DFT-r2SCAN predicts that MgNi2-type Co2Ta has a density of 12.91 g/cm³, an energy above competing phases of 47 meV/atom, a cohesive energy of 5.86 eV/atom and a states at Fermi level of 1.24 per eV per atom. As measured, Co2Ta (α, MgZn2 type, P63/mmc) has a density of 12.73 g/cm³ (X-ray density, X-ray diffraction).
r2SCAN+rVV10 gives Mg3Si4O12 [Cc] a density of 2.74 g/cm³, an energy above competing phases of 118 meV/atom and a cohesive energy of 5.93 eV/atom.
DFT-PBEsol predicts that BeHg3S4 [I-42m] has a density of 7.02 g/cm³ and an energy above competing phases of 27 meV/atom.
DFT-r2SCAN gives Pd31IrLa16B32C16 [I-42m] a density of 8.05 g/cm³, an energy above competing phases of 28 meV/atom, a cohesive energy of 5.97 eV/atom and a states at Fermi level of 0.37 per eV per atom.
DFT-r2SCAN gives Al7MnGd8O24 [P-1] a density of 7.43 g/cm³, an energy above competing phases of 15 meV/atom and a cohesive energy of 6.71 eV/atom.
r2SCAN+D4 gives HfMo2O8 [P-31c] a density of 4.82 g/cm³ and an energy above competing phases of -2 meV/atom.
DFT-r2SCAN gives Ba2GeP2 [P21/c] a density of 4.53 g/cm³, an energy above competing phases of -26 meV/atom and a cohesive energy of 4.00 eV/atom.
DFT-r2SCAN predicts that InKS2 [P63/mmc] has a density of 3.77 g/cm³, an energy above competing phases of 39 meV/atom and a cohesive energy of 3.42 eV/atom.
r2SCAN+rVV10 gives Nd5Te7 [C2/m] a density of 6.46 g/cm³, an energy above competing phases of 35 meV/atom and a states at Fermi level of 0.18 per eV per atom.
DFT-r2SCAN gives Hg15Cd16WO16Se16 [P1] a density of 7.79 g/cm³, an energy above competing phases of 224 meV/atom, a cohesive energy of 2.46 eV/atom and a states at Fermi level of 0.05 per eV per atom.
DFT-r2SCAN gives Zr63Os [Im-3m] a density of 6.68 g/cm³, an energy above competing phases of 97 meV/atom, a cohesive energy of 5.65 eV/atom and a states at Fermi level of 1.47 per eV per atom.
r2SCAN+rVV10 predicts that Zn2Eu2P3 [C2/m] has a density of 6.14 g/cm³, an energy above competing phases of -7 meV/atom, a cohesive energy of 3.70 eV/atom and a states at Fermi level of 0.14 per eV per atom.